DFT (PBEsol) gives the (001) surface plane of Co4Ni (space group Immm, no. 71) (6.1 Å film) an avg. NN distance rNN of 2.361 Å, a slab thickness d between the centres of the outermost atoms of 4.694 Å and a min. internuclear distance of 2.347 Å. DFT (PBEsol) gives Ag2MgPt5 (space group C2/m, no. 12) a N(E) within ~0.4 eV of EF of 0.644 states/eV per atom. DFT (r2SCAN) gives NbTaTi10 (space group C2/m, no. 12) a crystallographic density Dx of 5.967 g cm⁻³, an avg. NN distance rNN of 2.878 Å, an a-axis length of 8.168 Å, a unit-cell edge length b of 8.188 Å, a length of lattice vector c of 6.586 Å and a ∠(a, c) of the conventional cell of 108.0 deg. hybrid DFT (HSE06) predicts that SrAl2S4 (strontium thioaluminate) (space group I422, no. 97) has an atomic volume of 23.6 Å^3/atom. DFT (LDA) predicts that the (010) surface of Sn5Se4 (space group P21/c) (5.7 Å film) has a theoretical Eg of 0.00 eV. rVV10 predicts that an I-on-S substitution (site 7 of 8) in S8Sn3Ti (space group P3m1, no. 156) (1 in 24) has an energy of substitution of 0.35 eV. mBEEF predicts that NOSc2 (space group R-3m, no. 166) has a N(E) within ~0.4 eV of EF of 0.259 states/eV per atom. PET-MAD-S 1.6 (machine-learned potential) predicts that Ge3Pt2SiTi4 (space group Amm2, no. 38) has a formation enthalpy of -0.76 eV/atom.